DFT results

BaLaF5 (C2/c); r2SCAN shifted to the HSE06 gap; refractive index at 589 nm for light polarized at 39° to a 1.54; refractive index (589 nm, 42° from c) 1.56; index of refraction along b at a wavelength of 589 nm 1.56
Sr2Pt2Sn3 (C2/m); r²SCAN (remark: metallic, and in good metals electrons carry most of the heat); bulk-to-shear modulus ratio 2.38; v_l 3.39 km s⁻¹; transverse elastic wave velocity v_t 1.76 km s⁻¹; v_m 1.97 km s⁻¹; Debye temperature θ_D 200 K; minimum lattice thermal conductivity 0.45 W/(m K)
Y2CuGa2 (P4/mbm); r²SCAN; density of electronic states at ε_F 0.62 per eV per atom
protoamphibole Mg7Si8O22F2; r²SCAN; energy above the convex hull 0.0 meV/atom; cohesive energy per atom 6.04 eV per atom; density 2.94 g/cc